Simulation summary

TaW3S7Se (Pm), neutral Se-on-W antisite (next to 5 S and 1 Se), 24-atom cell by TASK → density of states within about 0.4 eV of the Fermi energy 0.312 states/eV per atom
tetragonal ZnAgYLa (P4mm) by HSE → density of states within about 0.4 eV of the Fermi energy 0.714 states/eV per atom
Ba7ZrCa4Au4 (Cm), middle pair by r²SCAN → density of states within about 0.4 eV of the Fermi energy 0.992 states/eV per atom
cubic WV6Si (Pm-3), neutral vanadium monovacancy, 32-atom supercell by GGA-PBEsol → density of states within about 0.4 eV of the Fermi energy 1.015 states/eV per atom